Calculated properties

We ran ωB97M-V//ωB97X-D3(BJ) on the product complex of the gas-phase reaction Ti(N(CH3)2)4 + C6H5OH → Ti(OC6H5)(N(CH3)2)3 + HN(CH3)2 (singlet; second reactant: a molecular model of a phenolic hydroxyl; surface modeled: an oxidised carbon mask, or a resist) (remark: not checked against measurements) and found that its enthalpy change from the free reactants at 298 K is -119.3 kJ/mol. When the reactant complex of the gas-phase reaction Si(CH3)3(NHSi(CH3)3) + Si(OH)(OSiH3)3 → Si(CH3)3(OSi(OSiH3)3) + Si(CH3)3(NH2) (singlet; second reactant: a molecular model of a lone silanol; surface modeled: silica) is calculated with r²SCAN-D4//ωB97X-D3(BJ) (remark: not checked against measurements), the enthalpy change from the free reactants at 298 K is -44.8 kJ/mol. We ran r²SCAN-D4//ωB97X-D3(BJ) on the reactant complex of the gas-phase ligand exchange TaCl5 + Al(C2H5)3 → Ta(C2H5)Cl4 + Al(C2H5)2Cl (singlet) (remark: not checked against measurements) and found that its enthalpy change from the free reactants at 298 K is -35.6 kJ/mol. We ran PW6B95-D3(BJ)//ωB97X-D3(BJ) on the reactant complex of the gas-phase reaction HfCpCl3 + Si(OCH3)(OSiH3)3 → Hf(CH3O)Cl3 + Si(OSiH3)3(cyclo[CHCHCHCHCH]) (singlet; second reactant: a molecular model of a methoxy group; surface modeled: silica) (remark: not checked against measurements) and found that its enthalpy change from the free reactants at 298 K is -40.1 kJ/mol. We ran PBE0-D3(BJ)//ωB97X-D3(BJ) on the reactant complex of the gas-phase abstraction Co(tmeda)Cl2 + H → Co(CH3N(CH2)CH2CH2N(CH3)CH3)Cl2 + H2 (triplet; tmeda: tetramethylethylenediamine) (remark: not checked against measurements) and found that its enthalpy change from the free reactants at 298 K is -82.1 kJ/mol. When a reaction intermediate of MoF5 + Al(CH3)3 → Mo(CH3)F4 + Al(CH3)2F (ligand exchange, gas phase) (doublet, with both the old and the new bonds, off the path) is calculated with r²SCAN-D4//ωB97X-D3(BJ) (remark: not checked against measurements), the enthalpy change from the free reactants at 298 K is -138.4 kJ/mol. When an intermediate of the gas-phase ligand exchange Al(CH3CH(CH3)O)(CH3)2 + AlH3 → AlH(CH3)2 + AlH2(CH3CH(CH3)O) (singlet, with both the reactant and the product bonds) is calculated with PW6B95-D3(BJ)//ωB97X-D3(BJ) (remark: not checked against measurements), the enthalpy change from the free reactants at 298 K is -194.8 kJ/mol. We ran PW6B95-D3(BJ)//ωB97X-D3(BJ) on the product complex (PC) for the ligand exchange AlF3(g) + SiH2Cl2(g) → AlClF2(g) + SiH2ClF(g) (singlet state) (remark: not checked against measurements) and found that its enthalpy change from the free reactants at 298 K is -90.1 kJ/mol. When the reactant complex of the gas-phase reaction Si(CH3)3(NHSi(CH3)3) + Si(OH)2(OSiH3)2 → Si(CH3)3(OSi(OH)(OSiH3)2) + Si(CH3)3(NH2) (singlet; second reactant: a molecular model of a geminal silanol; surface modeled: silica) is calculated with PBE0-D3(BJ)//ωB97X-D3(BJ) (remark: not checked against measurements), the enthalpy change from the free reactants at 298 K is -46.5 kJ/mol. When an intermediate of the gas-phase ligand exchange ScCp3 + AlH3 → ScHCp2 + AlH2Cp (singlet, with both the reactant and the product bonds) is calculated with PBE0-D3(BJ)//ωB97X-D3(BJ) (remark: not checked against measurements), the enthalpy change from the free reactants at 298 K is -129.9 kJ/mol. We ran PW6B95-D3(BJ)//ωB97X-D3(BJ) on the product complex of the gas-phase ligand exchange Ni(CH2CHCH2)2 + AlH3 → NiH(CH2CHCH2) + AlH2(CH2CHCH2) (singlet) (remark: not checked against measurements) and found that its enthalpy change from the free reactants at 298 K is -118.3 kJ/mol. We ran ωB97M-V//ωB97X-D3(BJ) on the product complex (PC) for the ligand exchange AlF3(g) + Zn(C2H5)2(g) → Al(C2H5)F2(g) + Zn(C2H5)F(g) (singlet state) (remark: not checked against measurements) and found that its enthalpy change from the free reactants at 298 K is -132.4 kJ/mol.